orthorhombic RbCa₂As₅ (#36) | r2SCAN+rVV10 | shear modulus: 22 GPa | tensile modulus: 56 GPa
triclinic Na₂Mg₅(PO₄)₄ (#2) | r²SCAN | shear modulus: 56 GPa | tensile modulus: 138 GPa
orthorhombic Ba₂GeS₄ (#62) | r²SCAN | shear modulus: 12 GPa | tensile modulus: 32 GPa
orthorhombic AcAu₃Zn₂ (#63) | r²SCAN | shear modulus: 19 GPa | tensile modulus: 54 GPa
hexagonal Zr₂RuGa₃ (#194) | r2SCAN+rVV10 | shear modulus: 91 GPa | tensile modulus: 229 GPa
tetragonal Cu₃GaS₄ (#121) | r²SCAN | shear modulus: 27 GPa | tensile modulus: 72 GPa
monoclinic AcSc₁₁Al₁₂N₂₄ (#6) | r²SCAN | shear modulus: 58 GPa | tensile modulus: 155 GPa
cubic Cu₇Ga (#225) | r²SCAN | shear modulus: 52 GPa | tensile modulus: 141 GPa
NiTi5Nb18O36 (P3) | r2SCAN+U | shear modulus: 73 GPa | tensile modulus: 189 GPa
monoclinic Sr₁₇Cu₁₈AuP₁₈ (#5) | r²SCAN | shear modulus: 48 GPa | tensile modulus: 118 GPa
orthorhombic La₂Pt₃Si (#25) | r²SCAN | shear modulus: 25 GPa | tensile modulus: 69 GPa
Sr2Ru2O7 (Fd-3m) | r²SCAN | shear modulus: 87 GPa | tensile modulus: 222 GPa
MgNiO2 (P4/mmm) | r2SCAN+U | shear modulus: 124 GPa | tensile modulus: 305 GPa
monoclinic Pb₂₇CoSn₈Te₃₆ (#6) | r2SCAN+rVV10 | shear modulus: 24 GPa | tensile modulus: 60 GPa
orthorhombic NbV₂C (#63) | r²SCAN | shear modulus: 154 GPa | tensile modulus: 384 GPa
tetragonal MnSn₄Se₅ (#79) | r²SCAN | shear modulus: 17 GPa | tensile modulus: 43 GPa
hexagonal Y₃InN₂ (#194) | r2SCAN+rVV10 | shear modulus: 72 GPa | tensile modulus: 178 GPa
Zn15PtO16 (Cm) | r²SCAN | shear modulus: 36 GPa | tensile modulus: 99 GPa
orthorhombic CaNb₁₅N₁₆ (#42) | r²SCAN | shear modulus: 194 GPa | tensile modulus: 482 GPa
orthorhombic LaNiGa₂ (#65) | r²SCAN | shear modulus: 49 GPa | tensile modulus: 125 GPa
monoclinic GeSeS (#14) | r2SCAN+rVV10 | shear modulus: 10 GPa | tensile modulus: 26 GPa
trigonal CuNb₂CS₂ (#156) | r²SCAN | shear modulus: 77 GPa | tensile modulus: 199 GPa
monoclinic N₂S₃O₅ (#14) | r2SCAN+rVV10 | shear modulus: 9 GPa | tensile modulus: 22 GPa
tetragonal MgZn₄Te₅ (#82) | r2SCAN+rVV10 | shear modulus: 22 GPa | tensile modulus: 57 GPa